SnGeN2 (space group Ima2), -2.25% biaxial strain in the (001) plane | GLLB-SC | directionally averaged hole effective mass (harmonic mean) 0.589 m0
GeSSe (space group C2), C2 order | GLLB-SC | directionally averaged hole effective mass (harmonic mean) 0.618 m0